Calculated properties

HSE06 hybrid DFT gives CsHg2TlSe4 (space group I222) a median of the optical transition energies of 5.141 eV.
MN15-L predicts that Sb$_{4}$SiSe$_{8}$ (space group F$\bar{4}$3m, no. 216) has a median of the optical transition energies of 3.611 eV.